First-principles data

We ran rev-vdW-DF2 on Cu_Pt in PtSi(011) (Si-terminated, site depth 4.0 Å) (indexed with b < a < c) and found that its height h of Cu above the top atoms of the bare surface is -3.91 Å, its off-site displacement of Cu is 0.12 Å, its shortest d(Cu–Si) is 2.43 Å, its shortest d(Cu–Pt) is 2.76 Å, its Cu Bader charge is 0.02 e and its maximum host-atom displacement is 0.11 Å.
We ran rev-vdW-DF2 on substitutional Cu at the Mo site 3.1 Å below the Si-terminated (112) surface of tetragonal MoSi₂ and found that its height h of Cu above the top atoms of the bare surface is -3.29 Å, its off-site displacement of Cu is 0.22 Å, its shortest d(Cu–Si) is 2.45 Å, its Cu Bader charge is -0.13 e and its maximum host-atom displacement is 0.31 Å.